rVV10 gives SnBi4S7 (P-3m1) (-1.2% uniaxial strain along [11-20]) an elastic strain energy of 0.817 meV atom⁻¹ and a longitudinal stress in uniaxial tension (+) or compression (−) of -0.823 GPa. PET-OMat-S (machine-learned potential) gives TaNbCo3Cu (R3m) (+3% biaxial strain in the (0001) plane, other dimensions held) an elastic strain energy of 32.56 meV atom⁻¹ and an average in-plane stress (tensile positive) of 12.52 GPa. DFT-r2SCAN gives CaAgZnSi2 (I-4m2) (+3% biaxial strain in the (001) plane) (remark: doubtful) an elastic strain energy of 14.72 meV atom⁻¹. DFT-PBEsol predicts that Mg3SSe2 (Immm) (-1% biaxial strain in the (001) plane) has an elastic strain energy of 1.869 meV atom⁻¹ and an average in-plane stress (tensile positive) of -1.538 GPa. PET-OMAD-S+D3(BJ) (machine-learned potential) predicts that HP3-SiS2 (-1.6% biaxial strain in the (110) plane) has an elastic strain energy of 2.197 meV atom⁻¹ and an average in-plane stress (tensile positive) of -1.089 GPa. DFT (LDA) gives ZnTe (-0.5% biaxial strain in the (001) plane) an elastic strain energy of 0.323 meV atom⁻¹ and an average in-plane stress (tensile positive) of -0.375 GPa. optPBE-vdW gives LiSc2TaO6 (R3) (+0.75% biaxial strain in the (0001) plane) an elastic strain energy of 1.083 meV atom⁻¹ and an average in-plane stress (tensile positive) of 2.245 GPa. DFT-r2SCAN gives Al2B3N5 (I-4m2) (+1% biaxial strain in the (100) plane) an elastic strain energy of 3.315 meV atom⁻¹ and an average in-plane stress (tensile positive) of 7.411 GPa. DFT-PBEsol gives NbPtGa (F-43m) (+1% uniaxial strain along [001]) an elastic strain energy of 0.689 meV atom⁻¹ and a longitudinal stress in uniaxial tension (+) or compression (−) of 1.348 GPa. DFT (LDA) gives Zr3Ti3Te4 (Amm2) (-1% uniaxial strain along [100]) an elastic strain energy of 1.268 meV atom⁻¹ and a longitudinal stress in uniaxial tension (+) or compression (−) of -1.761 GPa. DFT-PBEsol predicts that CdSiP2 chalcopyrite (-1% biaxial strain in the (100) plane) has an elastic strain energy of 1.553 meV atom⁻¹ and an average in-plane stress (tensile positive) of -1.200 GPa. PET-OMat-S (machine-learned potential) predicts that AgMnO2 (C2/m) (-2% biaxial strain in the (100) plane) (remark: not the ground state) has an elastic strain energy of 6.111 meV atom⁻¹ and an average in-plane stress (tensile positive) of -3.635 GPa.